DFT results

According to harmonic transition-state theory on RPBE//rev-vdW-DF2, the step from cyclo[C(CC)CHCHC(CH2)CHCH]* and O* (initial state) to cyclo[C(CC)CHCHC(CH)CHCH]* and OH* (final state) on the Ru(0001) facet has a lg(k_f/s⁻¹) at 200 °C, site-normalised, unit coverages of -3.0, a lg(k_f/s⁻¹) at 300 °C, site-normalised, unit coverages of -0.2, a lg(k_f/s⁻¹) at 400 °C, site-normalised, unit coverages of 1.7 and a 300 °C reverse rate constant per site at unit coverages, log10(k/s⁻¹) of 5.8. According to harmonic transition-state theory on RPBE//rev-vdW-DF2, splitting of CCCHO* into co-products HCO* and C2* on the (111) face of molybdenum has a 200 °C forward rate constant, log10(k/s⁻¹) of 9.8, a 300 °C forward rate constant, log10(k/s⁻¹) of 10.4, a 400 °C forward rate constant, log10(k/s⁻¹) of 10.8 and a 300 °C reverse rate constant per site at unit coverages, log10(k/s⁻¹) of 8.5.